Relaxed structures from a DFT study of interstitial H at the 1/2⟨110⟩ 60° dislocation in Au (Fm-3m)

They can include metastable forms and reference structures, such as a clean host or a free molecule. Learned potentials proposed many of the starting structures, and made any amorphous part.

The defect in the dipole's cell (Au630H), relaxed in PBEsol with the first 411 atoms held:
631
Lattice="43.9403 0 -0.7218 1.2405 28.2963 0.7132 0 0 8.6613" pbc="T T T"
Au 20.598 1.246 -0.286
Au 22.343 3.484 -0.265
Au 42.462 10.467 -0.264
Au 44.093 12.923 -0.321
Au 29.203 5.614 -0.243
Au 34.266 5.583 -0.192
Au 24.117 5.735 -0.234
Au 30.933 7.942 -0.177
Au 25.957 8.037 -0.189
Au 40.888 8.031 -0.162
Au 37.557 10.347 -0.157
Au 39.33 5.637 -0.109
Au 35.922 7.942 -0.146
Au 32.637 10.303 -0.128
Au 27.719 10.375 -0.126
Au 42.842 3.41 -0.025
Au 24.541 12.894 -0.036
Au 21.354 15.452 0.074
Au 19.93 20.302 0.224
Au 3.418 10.666 0.269
Au 1.867 8.208 0.388
Au 1.799 15.387 0.369
Au 20.11 27.293 0.397
Au 0.494 5.775 0.713
Au 2.457 1.239 0.805
Au 4.097 3.591 0.917
Au 7.662 1.351 1.085
Au 18.012 1.334 1.193
Au 12.848 1.4 1.218
Au 24.919 3.391 1.15
Au 19.751 3.582 1.217
Au 26.666 5.664 1.198
Au 21.545 5.822 1.233
Au 5.761 5.899 1.224
Au 43.357 8.107 1.224
Au 40.011 10.398 1.245
Au 41.647 12.837 1.196
Au 43.294 15.285 1.17
Au 9.334 3.659 1.262
Au 14.542 3.7 1.284
Au 36.798 5.597 1.295
Au 16.305 5.97 1.303
Au 33.429 7.931 1.283
Au 28.44 7.978 1.257
Au 38.409 7.977 1.301
Au 23.492 8.119 1.263
Au 18.646 8.322 1.307
Au 30.175 10.324 1.317
Au 35.1 10.313 1.308
Au 25.274 10.454 1.323
Au 43.805 1.14 1.448
Au 40.27 3.332 1.357
Au 41.872 5.698 1.374
Au 11.007 5.981 1.366
Au 9.122 8.33 1.445
Au 13.89 8.419 1.369
Au 20.42 10.669 1.357
Au 15.572 10.831 1.417
Au 22.11 13.006 1.426
Au 10.721 10.801 1.496
Au 12.356 13.234 1.533
Au 17.24 13.196 1.471
Au 23.786 15.341 1.499
Au 18.917 15.545 1.533
Au 4.005 22.616 1.545
Au 2.067 27.171 1.468
Au 5.866 10.718 1.619
Au 7.485 13.149 1.627
Au 9.132 15.587 1.625
Au 14.023 15.634 1.564
Au 20.619 17.889 1.6
Au 10.79 18.008 1.618
Au 15.715 18.008 1.606
Au 7.477 20.34 1.625
Au 12.456 20.394 1.639
Au 9.081 22.722 1.625
Au 5.604 24.982 1.56
Au 7.237 27.334 1.633
Au 4.296 8.295 1.67
Au 4.246 15.476 1.737
Au 5.88 17.917 1.686
Au 2.531 20.204 1.712
Au 17.445 20.357 1.665
Au 14.144 22.739 1.703
Au 19.211 22.674 1.725
Au 10.732 25.063 1.705
Au 0.971 10.565 1.813
Au 2.598 13.026 1.765
Au 0.98 17.745 1.847
Au 20.953 24.951 1.775
Au 15.841 25.058 1.786
Au 12.407 27.382 1.825
Au 17.54 27.356 1.858
Au 1.488 3.501 2.22
Au 3.093 5.848 2.314
Au 5.052 1.319 2.366
Au 20.598 1.246 2.601
Au 10.262 1.38 2.627
Au 22.343 3.484 2.622
Au 6.723 3.623 2.591
Au 29.203 5.614 2.644
Au 42.462 10.467 2.623
Au 44.093 12.923 2.566
Au 15.429 1.388 2.66
Au 11.938 3.695 2.737
Au 17.148 3.66 2.698
Au 34.266 5.583 2.695
Au 24.117 5.735 2.653
Au 18.942 5.908 2.709
Au 30.933 7.942 2.711
Au 35.922 7.942 2.741
Au 25.957 8.037 2.698
Au 40.888 8.031 2.725
Au 21.054 8.219 2.725
Au 37.557 10.347 2.73
Au 39.33 5.637 2.779
Au 8.383 5.939 2.796
Au 13.651 5.997 2.784
Au 11.514 8.386 2.846
Au 16.263 8.397 2.781
Au 32.637 10.303 2.759
Au 27.719 10.375 2.761
Au 22.843 10.556 2.78
Au 17.998 10.77 2.828
Au 42.842 3.41 2.863
Au 13.146 10.839 2.897
Au 24.541 12.894 2.851
Au 19.678 13.114 2.891
Au 14.798 13.238 2.943
Au 1.439 22.538 2.922
Au 3.031 24.902 2.941
Au 6.713 8.3 2.967
Au 8.297 10.752 2.992
Au 9.92 13.196 3.019
Au 21.354 15.452 2.961
Au 11.576 15.624 3.033
Au 16.472 15.608 2.99
Au 18.173 17.963 3.049
Au 6.548 22.679 3.028
Au 4.653 27.264 2.984
Au 5.044 13.1 3.134
Au 6.69 15.538 3.118
Au 8.333 17.971 3.086
Au 13.252 18.023 3.052
Au 4.998 20.283 3.091
Au 19.93 20.302 3.111
Au 9.963 20.378 3.069
Au 14.952 20.387 3.098
Au 11.613 22.74 3.112
Au 8.168 25.039 3.072
Au 3.418 10.666 3.156
Au 3.428 17.845 3.199
Au 16.676 22.719 3.165
Au 18.393 25.019 3.232
Au 13.289 25.069 3.204
Au 9.827 27.364 3.191
Au 1.867 8.208 3.275
Au 1.799 15.387 3.256
Au 20.11 27.293 3.284
Au 14.975 27.384 3.3
Au 0.494 5.775 3.6
Au 2.457 1.239 3.692
Au 4.097 3.591 3.804
Au 7.662 1.351 3.972
Au 24.919 3.391 4.037
Au 18.012 1.334 4.08
Au 12.848 1.4 4.105
Au 19.751 3.582 4.104
Au 9.334 3.659 4.149
Au 26.666 5.664 4.085
Au 21.545 5.822 4.12
Au 5.761 5.899 4.111
Au 28.44 7.978 4.144
Au 43.357 8.107 4.111
Au 40.011 10.398 4.132
Au 41.647 12.837 4.083
Au 43.294 15.285 4.057
Au 40.27 3.332 4.244
Au 14.542 3.7 4.171
Au 36.798 5.597 4.182
Au 16.305 5.97 4.191
Au 33.429 7.931 4.17
Au 38.409 7.977 4.188
Au 23.492 8.119 4.15
Au 18.646 8.322 4.194
Au 30.175 10.324 4.204
Au 35.1 10.313 4.195
Au 25.274 10.454 4.21
Au 20.42 10.669 4.245
Au 43.805 1.14 4.335
Au 41.872 5.698 4.261
Au 11.007 5.981 4.253
Au 9.122 8.33 4.332
Au 13.89 8.419 4.257
Au 15.572 10.831 4.304
Au 22.11 13.006 4.313
Au 10.721 10.801 4.383
Au 12.356 13.234 4.42
Au 17.24 13.196 4.358
Au 23.786 15.341 4.386
Au 18.917 15.545 4.42
Au 4.005 22.616 4.433
Au 5.604 24.982 4.447
Au 2.067 27.171 4.355
Au 5.866 10.718 4.506
Au 7.485 13.149 4.514
Au 9.132 15.587 4.512
Au 14.023 15.634 4.451
Au 20.619 17.889 4.487
Au 10.79 18.008 4.505
Au 15.715 18.008 4.493
Au 7.477 20.34 4.512
Au 12.456 20.394 4.526
Au 9.081 22.722 4.512
Au 7.237 27.334 4.52
Au 4.296 8.295 4.557
Au 4.246 15.476 4.624
Au 5.88 17.917 4.573
Au 2.531 20.204 4.599
Au 17.445 20.357 4.552
Au 14.144 22.739 4.59
Au 19.211 22.674 4.612
Au 10.732 25.063 4.592
Au 0.971 10.565 4.7
Au 2.598 13.026 4.652
Au 0.98 17.745 4.734
Au 20.953 24.951 4.662
Au 15.841 25.058 4.673
Au 12.407 27.382 4.712
Au 17.54 27.356 4.746
Au 1.488 3.501 5.107
Au 3.093 5.848 5.201
Au 5.052 1.319 5.253
Au 20.598 1.246 5.488
Au 10.262 1.38 5.514
Au 15.429 1.388 5.547
Au 22.343 3.484 5.51
Au 6.723 3.623 5.478
Au 29.203 5.614 5.531
Au 24.117 5.735 5.54
Au 42.462 10.467 5.51
Au 44.093 12.923 5.453
Au 11.938 3.695 5.624
Au 17.148 3.66 5.586
Au 34.266 5.583 5.582
Au 18.942 5.908 5.596
Au 30.933 7.942 5.598
Au 35.922 7.942 5.628
Au 25.957 8.037 5.586
Au 40.888 8.031 5.612
Au 21.054 8.219 5.612
Au 32.637 10.303 5.647
Au 37.557 10.347 5.617
Au 27.719 10.375 5.648
Au 39.33 5.637 5.666
Au 8.383 5.94 5.683
Au 13.651 5.997 5.671
Au 11.514 8.386 5.733
Au 16.263 8.397 5.668
Au 22.843 10.556 5.667
Au 17.998 10.77 5.715
Au 24.541 12.894 5.738
Au 42.842 3.41 5.75
Au 13.145 10.839 5.784
Au 19.678 13.114 5.778
Au 14.798 13.238 5.83
Au 21.354 15.452 5.848
Au 1.439 22.538 5.809
Au 3.031 24.902 5.828
Au 6.713 8.3 5.855
Au 8.297 10.752 5.879
Au 9.92 13.196 5.906
Au 11.576 15.624 5.92
Au 16.472 15.608 5.877
Au 13.252 18.023 5.939
Au 18.173 17.963 5.936
Au 6.548 22.679 5.916
Au 4.653 27.264 5.871
Au 3.418 10.666 6.043
Au 5.044 13.1 6.021
Au 6.69 15.538 6.005
Au 8.333 17.971 5.973
Au 4.998 20.283 5.978
Au 19.93 20.302 5.998
Au 9.963 20.378 5.956
Au 14.952 20.387 5.985
Au 11.613 22.74 5.999
Au 8.168 25.039 5.959
Au 1.799 15.387 6.143
Au 3.428 17.845 6.086
Au 16.676 22.719 6.052
Au 18.393 25.019 6.119
Au 13.289 25.069 6.091
Au 9.827 27.364 6.078
Au 1.867 8.208 6.162
Au 20.11 27.293 6.171
Au 14.975 27.384 6.187
Au 0.494 5.775 6.487
Au 2.457 1.239 6.579
Au 4.097 3.591 6.692
Au 7.662 1.351 6.859
Au 24.919 3.391 6.925
Au 43.294 15.285 6.944
Au 18.012 1.334 6.968
Au 12.848 1.4 6.992
Au 19.751 3.582 6.991
Au 9.334 3.659 7.037
Au 26.666 5.664 6.973
Au 21.545 5.822 7.007
Au 5.761 5.899 6.998
Au 28.44 7.978 7.031
Au 23.492 8.119 7.038
Au 43.357 8.107 6.999
Au 40.011 10.398 7.019
Au 41.647 12.837 6.971
Au 40.27 3.332 7.131
Au 14.542 3.7 7.058
Au 36.798 5.597 7.069
Au 41.872 5.698 7.149
Au 11.007 5.981 7.14
Au 16.305 5.97 7.078
Au 33.429 7.931 7.057
Au 38.409 7.977 7.075
Au 18.646 8.322 7.081
Au 13.89 8.419 7.144
Au 30.175 10.324 7.091
Au 35.1 10.313 7.083
Au 25.274 10.454 7.098
Au 20.42 10.669 7.131
Au 43.805 1.14 7.223
Au 9.122 8.33 7.219
Au 15.572 10.831 7.191
Au 22.11 13.006 7.2
Au 17.24 13.196 7.245
Au 2.067 27.171 7.242
Au 10.721 10.801 7.27
Au 12.356 13.234 7.307
Au 23.786 15.341 7.274
Au 18.917 15.545 7.307
Au 14.023 15.634 7.338
Au 4.005 22.616 7.32
Au 5.604 24.982 7.334
Au 4.296 8.295 7.444
Au 5.866 10.718 7.393
Au 7.485 13.149 7.402
Au 9.132 15.587 7.399
Au 20.619 17.889 7.374
Au 10.79 18.008 7.392
Au 15.715 18.008 7.38
Au 7.477 20.34 7.399
Au 12.456 20.394 7.413
Au 17.445 20.357 7.439
Au 9.081 22.722 7.399
Au 7.237 27.334 7.407
Au 2.598 13.026 7.539
Au 4.246 15.476 7.511
Au 5.88 17.917 7.461
Au 2.531 20.204 7.486
Au 14.144 22.739 7.477
Au 19.211 22.674 7.499
Au 20.953 24.951 7.549
Au 10.732 25.063 7.479
Au 0.971 10.565 7.586
Au 0.98 17.745 7.621
Au 15.841 25.058 7.56
Au 12.407 27.382 7.599
Au 17.54 27.356 7.633
Au 1.488 3.502 7.994
Au 5.052 1.319 8.14
Au 3.093 5.848 8.088
Au 10.262 1.38 8.401
Au 15.429 1.388 8.434
Au 6.723 3.623 8.365
Au 11.938 3.695 8.511
Au 17.148 3.66 8.472
Au 18.942 5.908 8.483
Au 21.054 8.219 8.499
Au 8.383 5.939 8.569
Au 13.651 5.997 8.558
Au 11.514 8.386 8.62
Au 16.263 8.397 8.555
Au 22.843 10.556 8.554
Au 17.998 10.77 8.602
Au 6.713 8.3 8.741
Au 13.146 10.839 8.671
Au 19.678 13.114 8.665
Au 14.798 13.238 8.717
Au 1.439 22.538 8.695
Au 3.031 24.902 8.715
Au 8.297 10.752 8.766
Au 9.92 13.196 8.793
Au 11.576 15.624 8.807
Au 16.472 15.608 8.764
Au 13.252 18.023 8.826
Au 18.173 17.963 8.823
Au 9.963 20.378 8.843
Au 6.548 22.679 8.802
Au 8.168 25.039 8.846
Au 4.653 27.264 8.757
Au 5.044 13.1 8.908
Au 6.69 15.538 8.892
Au 8.333 17.971 8.86
Au 4.998 20.283 8.865
Au 14.952 20.387 8.872
Au 11.613 22.74 8.886
Au 16.676 22.719 8.939
Au 3.428 17.845 8.973
Au 18.393 25.019 9.006
Au 13.289 25.069 8.977
Au 9.827 27.364 8.965
Au 14.975 27.384 9.074
Au 30.902 0.941 -0.379
Au 25.759 1.055 -0.357
Au 36.042 0.956 -0.276
Au 27.484 3.322 -0.31
Au 32.589 3.254 -0.283
Au 37.705 3.281 -0.156
Au 39.204 12.777 -0.186
Au 40.849 15.213 -0.201
Au 42.475 17.646 -0.22
Au 41.22 1.052 -0.067
Au 29.419 12.726 -0.065
Au 34.317 12.693 -0.105
Au 35.976 15.117 -0.09
Au 37.604 17.563 -0.063
Au 31.094 15.089 -0.015
Au 26.217 15.232 0.035
Au 32.756 17.472 0.03
Au 39.196 20.017 -0.038
Au 27.901 17.575 0.099
Au 23.054 17.789 0.144
Au 29.65 19.941 0.148
Au 34.406 19.91 0.073
Au 37.526 22.386 0.13
Au 24.843 20.124 0.2
Au 32.087 22.342 0.207
Au 26.887 22.434 0.224
Au 33.928 24.614 0.183
Au 28.694 24.69 0.239
Au 21.753 22.604 0.272
Au 39.162 24.707 0.327
Au 23.52 24.862 0.306
Au 35.607 26.935 0.29
Au 30.433 26.957 0.267
Au 25.265 27.104 0.33
Au 40.821 27.008 0.544
Au 42.774 22.472 0.57
Au 44.385 24.812 0.692
Au 33.466 0.935 1.094
Au 28.332 0.989 1.065
Au 23.181 1.146 1.12
Au 30.04 3.273 1.137
Au 35.143 3.258 1.212
Au 31.736 5.588 1.219
Au 38.629 0.985 1.28
Au 36.762 12.729 1.304
Au 38.411 15.166 1.303
Au 40.032 17.598 1.312
Au 41.605 20.024 1.271
Au 31.868 12.691 1.362
Au 26.976 12.796 1.392
Au 33.538 15.082 1.394
Au 35.183 17.505 1.434
Au 28.652 15.142 1.456
Au 30.324 17.498 1.51
Au 36.786 19.994 1.478
Au 34.852 22.332 1.55
Au 25.479 17.678 1.568
Au 32.027 19.885 1.558
Au 27.258 20.023 1.62
Au 29.503 22.369 1.636
Au 22.398 20.22 1.66
Au 40.12 22.422 1.686
Au 24.312 22.519 1.696
Au 31.294 24.651 1.657
Au 36.53 24.653 1.656
Au 26.101 24.769 1.716
Au 33.02 26.919 1.703
Au 27.848 27.018 1.737
Au 38.201 26.966 1.83
Au 22.685 27.203 1.81
Au 41.772 24.733 1.983
Au 43.414 27.076 2.109
Au 30.902 0.942 2.51
Au 25.76 1.054 2.53
Au 36.039 0.951 2.61
Au 27.484 3.321 2.578
Au 32.589 3.254 2.604
Au 44.028 20.101 2.555
Au 37.704 3.279 2.731
Au 39.203 12.778 2.701
Au 40.849 15.213 2.686
Au 42.475 17.646 2.666
Au 41.216 1.05 2.819
Au 29.419 12.726 2.822
Au 34.316 12.695 2.782
Au 35.977 15.113 2.797
Au 37.604 17.567 2.822
Au 39.19 20.021 2.849
Au 31.094 15.087 2.872
Au 26.217 15.231 2.922
Au 32.755 17.471 2.916
Au 27.9 17.573 2.986
Au 23.054 17.788 3.032
Au 29.647 19.937 3.034
Au 34.399 19.927 2.961
Au 32.17 22.328 3.04
Au 37.499 22.381 3.008
Au 24.843 20.124 3.087
Au 26.901 22.434 3.108
Au 33.913 24.611 3.068
Au 28.69 24.693 3.124
Au 21.752 22.603 3.159
Au 39.145 24.697 3.213
Au 23.52 24.862 3.193
Au 35.6 26.928 3.178
Au 30.429 26.962 3.153
Au 25.266 27.105 3.217
Au 40.812 27.002 3.43
Au 42.775 22.471 3.455
Au 44.386 24.812 3.578
Au 33.464 0.935 3.981
Au 28.333 0.987 3.953
Au 23.181 1.146 4.007
Au 30.04 3.273 4.024
Au 35.142 3.257 4.098
Au 31.736 5.588 4.106
Au 38.628 0.984 4.166
Au 31.868 12.691 4.249
Au 36.762 12.729 4.192
Au 38.41 15.167 4.19
Au 40.031 17.597 4.198
Au 41.605 20.022 4.155
Au 26.976 12.796 4.279
Au 28.652 15.141 4.342
Au 33.538 15.081 4.283
Au 35.183 17.506 4.312
Au 30.324 17.498 4.397
Au 32.027 19.886 4.439
Au 36.787 19.992 4.365
Au 34.856 22.33 4.434
Au 25.479 17.678 4.455
Au 27.258 20.023 4.507
Au 22.398 20.22 4.547
Au 29.502 22.368 4.514
Au 31.291 24.651 4.527
Au 36.53 24.65 4.544
Au 40.129 22.422 4.571
Au 24.311 22.519 4.58
Au 26.1 24.768 4.602
Au 33.019 26.915 4.591
Au 27.847 27.018 4.626
Au 38.199 26.964 4.718
Au 22.685 27.203 4.697
Au 41.781 24.734 4.867
Au 43.417 27.077 4.994
Au 30.902 0.94 5.398
Au 25.76 1.055 5.418
Au 44.027 20.1 5.442
Au 36.038 0.954 5.497
Au 27.484 3.321 5.465
Au 32.589 3.254 5.491
Au 37.704 3.279 5.617
Au 39.204 12.777 5.588
Au 40.849 15.213 5.573
Au 42.474 17.646 5.554
Au 41.221 1.052 5.705
Au 29.419 12.727 5.709
Au 34.317 12.693 5.669
Au 35.976 15.118 5.684
Au 37.603 17.564 5.708
Au 39.196 20.016 5.734
Au 31.094 15.089 5.759
Au 26.217 15.232 5.809
Au 32.756 17.472 5.803
Au 34.407 19.909 5.847
Au 27.9 17.575 5.872
Au 23.054 17.788 5.919
Au 29.648 19.94 5.919
Au 32.096 22.337 5.876
Au 37.532 22.383 5.888
Au 24.842 20.124 5.975
Au 26.885 22.434 5.994
Au 21.752 22.603 6.045
Au 33.929 24.608 5.952
Au 28.692 24.689 6.009
Au 30.432 26.956 6.041
Au 39.169 24.705 6.097
Au 23.521 24.862 6.08
Au 35.602 26.933 6.065
Au 25.265 27.104 6.104
Au 42.779 22.472 6.344
Au 40.825 27.008 6.316
Au 44.387 24.813 6.466
Au 28.332 0.986 6.84
Au 33.463 0.935 6.868
Au 23.18 1.146 6.894
Au 30.039 3.273 6.911
Au 35.142 3.258 6.986
Au 31.736 5.588 6.993
Au 41.606 20.022 7.044
Au 38.636 0.99 7.053
Au 31.868 12.691 7.136
Au 36.761 12.73 7.078
Au 38.411 15.165 7.077
Au 40.031 17.597 7.086
Au 26.976 12.795 7.166
Au 28.651 15.14 7.23
Au 33.537 15.079 7.169
Au 35.182 17.505 7.205
Au 30.321 17.492 7.284
Au 25.479 17.679 7.343
Au 32.018 19.872 7.328
Au 36.798 19.977 7.251
Au 34.999 22.339 7.32
Au 27.259 20.024 7.394
Au 22.398 20.22 7.435
H 33.171 22.178 7.377
Au 29.474 22.368 7.406
Au 31.288 24.643 7.422
Au 36.572 24.681 7.432
Au 40.132 22.423 7.461
Au 24.308 22.519 7.469
Au 26.102 24.768 7.49
Au 33.021 26.909 7.476
Au 27.849 27.016 7.512
Au 38.218 26.98 7.604
Au 22.684 27.203 7.584
Au 41.781 24.736 7.755
Au 43.418 27.078 7.884
Au 44.028 20.101 8.33

The defect in the perfect supercell (Au243H), relaxed in PBEsol with the first 33 atoms held:
244
Lattice="22.5026 0 1.4436 12.5015 21.2157 1.4436 0 0 8.6613" pbc="T T T"
Au 5.834 4.715 1.444
Au 12.502 7.072 1.444
Au 8.334 4.715 2.887
Au 5.001 7.072 2.887
Au 25.003 7.072 2.887
Au 16.669 9.429 2.887
Au 21.669 9.429 2.887
Au 20.002 14.144 2.887
Au 5.834 4.715 4.331
Au 12.502 7.072 4.331
Au 19.169 9.429 4.331
Au 24.17 9.429 4.331
Au 20.836 11.787 4.331
Au 8.334 4.715 5.774
Au 5.001 7.072 5.774
Au 25.003 7.072 5.774
Au 16.669 9.429 5.774
Au 21.669 9.429 5.774
Au 20.002 14.144 5.774
Au 5.834 4.715 7.218
Au 12.502 7.072 7.218
Au 19.169 9.429 7.218
Au 24.17 9.429 7.218
Au 20.836 11.787 7.218
Au 8.334 4.715 8.661
Au 5.001 7.072 8.661
Au 25.003 7.072 8.661
Au 16.669 9.429 8.661
Au 21.669 9.429 8.661
Au 20.002 14.144 8.661
Au 19.169 9.429 10.105
Au 24.17 9.429 10.105
Au 20.836 11.787 10.105
Au 2.512 0.007 1.422
Au 7.5 0.002 1.425
Au 12.496 0.001 1.417
Au 17.494 0.015 1.41
Au 4.17 2.361 1.431
Au 9.166 2.359 1.432
Au 14.164 2.362 1.421
Au 19.168 2.363 1.418
Au 10.833 4.715 1.436
Au 15.833 4.723 1.428
Au 7.5 7.069 1.441
Au 17.503 7.074 1.436
Au 9.167 9.42 1.434
Au 14.169 9.431 1.436
Au 10.837 11.77 1.425
Au 15.836 11.787 1.433
Au 12.501 14.141 1.418
Au 14.17 16.504 1.416
H 31.676 18.249 2.846
Au 0.001 0.002 2.858
Au 5.004 0.002 2.869
Au 9.997 0.001 2.865
Au 14.993 0.006 2.854
Au 20.004 0.012 2.856
Au 1.667 2.359 2.869
Au 6.668 2.359 2.877
Au 11.664 2.359 2.869
Au 16.662 2.372 2.86
Au 21.67 2.366 2.866
Au 3.334 4.716 2.882
Au 13.333 4.718 2.875
Au 18.335 4.72 2.871
Au 23.337 4.719 2.877
Au 10.001 7.069 2.883
Au 15.001 7.076 2.879
Au 20.003 7.074 2.881
Au 6.665 9.424 2.88
Au 11.67 9.423 2.879
Au 26.668 9.428 2.883
Au 8.332 11.77 2.871
Au 13.336 11.786 2.87
Au 18.337 11.786 2.882
Au 23.335 11.785 2.884
Au 28.33 11.777 2.872
Au 10.009 14.11 2.871
Au 15.002 14.144 2.866
Au 25.001 14.142 2.871
Au 29.988 14.11 2.861
Au 31.672 16.386 2.852
Au 11.674 16.497 2.856
Au 16.669 16.5 2.866
Au 21.669 16.499 2.87
Au 26.668 16.499 2.859
Au 13.366 18.863 2.867
Au 18.34 18.859 2.866
Au 23.329 18.858 2.862
Au 28.321 18.86 2.851
Au 33.441 18.898 2.851
Au 2.501 0.001 4.307
Au 7.502 0.001 4.312
Au 12.492 0.002 4.303
Au 17.483 0.032 4.304
Au 4.166 2.358 4.317
Au 9.167 2.358 4.319
Au 14.163 2.365 4.307
Au 19.168 2.367 4.306
Au 10.834 4.714 4.322
Au 15.833 4.724 4.315
Au 20.837 4.718 4.317
Au 7.5 7.07 4.329
Au 17.503 7.075 4.323
Au 22.504 7.074 4.327
Au 9.168 9.423 4.322
Au 14.17 9.431 4.322
Au 10.838 11.774 4.314
Au 15.838 11.787 4.319
Au 25.834 11.784 4.322
Au 12.506 14.141 4.307
Au 17.503 14.143 4.319
Au 22.502 14.142 4.322
Au 27.498 14.14 4.31
Au 14.173 16.498 4.306
Au 19.169 16.5 4.316
Au 24.167 16.499 4.308
Au 29.165 16.494 4.298
Au 15.846 18.859 4.308
Au 20.834 18.858 4.31
Au 25.823 18.858 4.299
Au 30.785 18.899 4.367
Au 0 0.002 5.745
Au 14.981 0.014 5.743
Au 19.997 0.005 5.74
Au 16.66 2.375 5.749
Au 10.004 14.136 5.746
Au 30.004 14.14 5.749
Au 11.668 16.5 5.741
Au 26.664 16.499 5.747
Au 31.671 16.496 5.741
Au 13.341 18.858 5.743
Au 23.328 18.856 5.749
Au 28.303 18.865 5.746
Au 33.342 18.861 5.74
Au 5.004 0.002 5.753
Au 9.998 0 5.753
Au 1.667 2.36 5.755
Au 6.668 2.359 5.763
Au 11.666 2.358 5.757
Au 21.668 2.356 5.751
Au 3.334 4.716 5.768
Au 13.333 4.718 5.763
Au 18.335 4.724 5.758
Au 23.336 4.715 5.763
Au 10.002 7.068 5.769
Au 15.001 7.077 5.767
Au 20.004 7.075 5.768
Au 6.667 9.429 5.767
Au 11.671 9.425 5.765
Au 26.669 9.429 5.771
Au 8.335 11.783 5.756
Au 13.34 11.784 5.758
Au 18.337 11.786 5.769
Au 23.336 11.785 5.771
Au 28.335 11.785 5.76
Au 15.005 14.142 5.754
Au 25.002 14.142 5.759
Au 16.674 16.498 5.754
Au 21.667 16.499 5.757
Au 18.338 18.858 5.753
Au 2.512 0.008 7.191
Au 7.501 0.001 7.199
Au 12.492 0.002 7.194
Au 17.483 0.033 7.175
Au 4.17 2.362 7.203
Au 9.167 2.358 7.205
Au 14.162 2.364 7.198
Au 19.168 2.367 7.191
Au 10.834 4.714 7.21
Au 15.833 4.724 7.203
Au 20.837 4.718 7.202
Au 7.5 7.07 7.214
Au 17.503 7.075 7.211
Au 22.504 7.073 7.213
Au 9.168 9.422 7.207
Au 14.169 9.431 7.21
Au 10.839 11.774 7.197
Au 15.838 11.786 7.208
Au 25.837 11.787 7.209
Au 12.507 14.141 7.19
Au 17.503 14.142 7.207
Au 22.501 14.142 7.209
Au 27.505 14.145 7.196
Au 14.173 16.498 7.188
Au 19.169 16.5 7.203
Au 24.163 16.498 7.195
Au 29.168 16.505 7.184
Au 15.846 18.858 7.19
Au 20.833 18.858 7.197
Au 25.818 18.859 7.186
Au 30.825 18.869 7.179
Au 0.023 0.025 8.632
Au 5.006 0.004 8.641
Au 9.996 0.001 8.641
Au 14.993 0.006 8.631
Au 20.004 0.011 8.626
Au 1.672 2.366 8.643
Au 6.669 2.359 8.65
Au 11.664 2.359 8.645
Au 16.663 2.372 8.638
Au 21.67 2.365 8.637
Au 18.336 4.72 8.646
Au 23.337 4.718 8.65
Au 8.332 11.77 8.641
Au 13.336 11.786 8.645
Au 28.336 11.786 8.647
Au 10.009 14.109 8.621
Au 15.002 14.144 8.643
Au 25.002 14.142 8.644
Au 30.004 14.141 8.634
Au 11.673 16.497 8.625
Au 16.67 16.5 8.642
Au 21.667 16.498 8.645
Au 26.663 16.499 8.631
Au 31.67 16.496 8.624
Au 13.366 18.864 8.618
Au 18.34 18.858 8.64
Au 23.328 18.857 8.637
Au 28.301 18.865 8.617
Au 33.34 18.861 8.622
Au 3.334 4.717 8.655
Au 13.333 4.718 8.651
Au 10.002 7.069 8.656
Au 15.001 7.076 8.655
Au 20.004 7.073 8.655
Au 6.665 9.423 8.653
Au 11.67 9.423 8.652
Au 26.669 9.429 8.657
Au 18.337 11.786 8.657
Au 23.335 11.785 8.657
Au 30.782 18.899 9.991
Au 20.836 4.718 10.091
Au 22.503 7.074 10.101
Au 25.833 11.785 10.095
Au 17.503 14.142 10.094
Au 22.502 14.142 10.096
Au 27.498 14.14 10.081
Au 19.168 16.5 10.091
Au 24.167 16.498 10.083
Au 29.164 16.496 10.07
Au 15.849 18.862 10.079
Au 20.834 18.857 10.084
Au 25.822 18.857 10.076
